First-principles data

Within LAK on r²SCAN geometries, an O atom (bonded to 4 In; 3.13 Å from the defect) at an O vacancy holding two H (charge +2; as one H on metal and a hydroxyl; the missing O was bonded to 4 In; nearest metals In at 1.9 Å, In at 2.4 Å, In at 2.5 Å, In at 2.9 Å and Zn at 3.5 Å) in indium zinc oxide (amorphous, 2 In per 1 Zn) (remark: such values missed their lab check; a learned potential made the glass; the sign means little, as η is near 1) is found to have a NQCC C_Q for ¹⁷O of 2.30 MHz. Within r²SCAN on HSE06 geometries, the (C_O–Zn_Al) defect complex in sapphire (alumina) (charge +2, spin 1/2, about C1 symmetry, nucleus: Al with 5 O at 1.84 to 1.99 Å and 1 C at 2.18 Å, 2.18 Å from the atom with the most spin) (remark: the isotropic part lacks core polarization) is found to have a ²⁷Al Fermi contact coupling A_iso of 13.7 MHz and a ²⁷Al dipolar hyperfine coupling b (A∥ = a_iso + 2b) of 5.33 MHz. Within LAK on r²SCAN geometries, ZnSe (space group F-43m) doped with Al to 1.4×10²¹ cm⁻³ (6.25% substitution of Zn) (periodically doped with neutral impurities, r2SCAN cell parameters from before doping, excluding SOC) (remark: not checked against measurements; the sampled k-points may miss some valleys) is found to have an electron Fermi energy (EF − Ec) with the donors replaced by host atoms and their electrons compensated by jellium of 1.235 eV. Within HISS, the (F_N–S_N) defect complex in gallium nitride (GaN) (net magnetization 0 μB (q = +3), 1 μB (q = +2), metastable geometry for q = +3) (remark: one charge is never the lowest (negative U); the pair isn't bound at some charges; one vibration describes it poorly; such values missed their lab check) is found to have a Huang-Rhys parameter for charge state +3, from the relaxed geometry of charge state +2 of 54, an accepting-mode phonon energy ħΩ for charge state +3, along the +3/+2 configuration coordinate of 28 meV, an accepting-mode phonon energy ħΩ for charge state +2, along the +3/+2 configuration coordinate of 31 meV and a spectral width of the emission at T = 0 K (h⁺ capture, initial q = +2) of 0.50 eV. Within DD-r²SCAN, Nb_Ga in CuAu-I ordered GaInAs2 (atomically ordered alloy, global-minimum geometry for each charge state q) (remark: not checked against measurements) is found to have a lowest eigenvalue of the elastic dipole tensor in charge state +1, with the Fermi level at the VBM (positive for lattice expansion) of 0.7 eV, an intermediate principal double-force moment of the defect (elastic dipole, positive = expansive), charge +1, Fermi level at the top of the valence band of 4.9 eV and a highest elastic dipole principal value for the defect with charge +1, Fermi level at the top of the valence band (expansion positive) of 4.9 eV. The band of the Hf-N stretch of N bonded to two C and Hf (mixed with the rock of CH3 bonded to C; the higher in wavenumber of 2 such; one mode per cell) at the reacting site before the step O-H* + O-Hf(NEtMe)3* → (O)2Hf(NEtMe)2* + HNEtMe (earlier: Hf(NEtMe)4 binds at O-H and loses NEtMe as HNEtMe) on a-SiO2 surface at a coverage of 4.1 OH/nm² (cell area 1.5 nm²) was studied in PBEsol (remark: not checked against measurements; one small patch, and a learned potential made the glass), where its IR intensity per cell with the field normal to the surface equals 15 km/mol. The (La_Hf–V_O) defect complex in hafnium oxide (HfO2) [Pca21] (charge 0, spin 1/2, on the O site with 3 Hf at a mean 2.10 Å, about C1 symmetry, nucleus: Hf with 6 O at 2.04 to 2.20 Å, with the most spin) was studied in HSE06 (remark: hardly checked against measurements for such a metal; the electron may be partly the host's own; the orbital term is left out, and may be large; the isotropic part lacks core polarization), where its ¹⁷⁷Hf Fermi contact hyperfine interaction equals 164 MHz and its ¹⁷⁷Hf anisotropic hyperfine parameter b (A∥ = a + 2b) equals 12.0 MHz. Within LAK with a full core hole on r²SCAN geometries, an O atom (of a hydroxyl; neighbours Zn at 1.99 Å (which has 4 O), Zn at 2.00 Å (4 O), Zn at 2.15 Å (4 O); H at 0.987 Å; 0.99 Å from the defect) at interstitial H (charge +1; as a hydroxyl; nearest metals Zn at 2.3 Å, Zn at 2.5 Å, Zn at 2.5 Å, In at 2.6 Å and Zn at 2.7 Å) in indium zinc oxide (amorphous, 1 In per 2 Zn) (remark: such values missed their lab check; a learned potential made the glass) is found to have an O K-edge NEXAFS onset shift referenced to the same atom without the defect of 2.15 eV and a ΔE_centroid (O K-edge XAS, relative to the same atom without the defect) of 1.16 eV. An O atom (bonded to 2 Ga and 1 Zn; 3.28 Å from the defect) at interstitial H (charge -1; as a hydroxyl; nearest metals Zn at 2.5 Å, Ga at 2.6 Å, Ga at 2.6 Å, Zn at 2.7 Å and Zn at 2.9 Å) in gallium zinc oxide (amorphous, 1 Ga per 1 Zn) was studied in r2SCAN (remark: not checked against measurements; a learned potential made the glass; metals trap two of the electrons; without the cell's charged background, about 0.2 eV higher per unit of positive charge; with the core hole its sign may differ), where its initial-state O 1s core-level binding energy shift relative to the O average in the defect-free film equals -0.30 eV and its initial-state chemical shift of the O 1s XPS binding energy from the same atom's defect-free value equals -0.48 eV. Within optB88-vdW//rev-vdW-DF2, the reaction RuCl2(CO)3* + H* → RuCl(CO)3* + HCl* on Al/Ru-terminated RuAl(110) (remark: the same calculation in rev-vdW-DF2 missed its lab check; the barrier may be too low, as DFT didn't follow the whole path; the saddle is mainly another motion than the bond's breaking) is found to have a reaction barrier referenced to the separately adsorbed reactants of 1.48 eV. Within RPBE//r²SCAN+rVV10, the reaction F(g) → F(surface) on Ag(100) slab, initially bare, with F surface coverage of 18.1 atoms per square nanometre (1.33 nm² surface cell) (remark: r2SCAN+rVV10 missed its lab check; a rebuilt layer, which a real surface needn't reach) is found to have a mean differential reaction energy over the range from zero to this coverage of -3.01 eV. One N2 molecule in Y2O3 in the amorphous state (at rest in the lowest-energy site of one cell, centered 2.06 Å from the nearest atom of the pristine glass, shortest contact N–O 2.49 Å) was studied in r²SCAN+rVV10 (remark: a learned potential made the glass; bonds of the glass change), where its maximum guest harmonic frequency in the frozen-host approximation equals 2380 cm^-1, its guest harm. vib. freq. (2nd highest, glass fixed) equals 320 cm^-1, its 3rd highest harmonic normal-mode frequency of the gas species with the glass network fixed equals 270 cm^-1, its 4th highest harmonic frequency of the guest (host atoms fixed) equals 250 cm^-1, its 5th highest harmonic frequency of the guest (host atoms fixed) equals 210 cm^-1 and its 6th highest harmonic frequency of the guest (host atoms fixed) equals 170 cm^-1.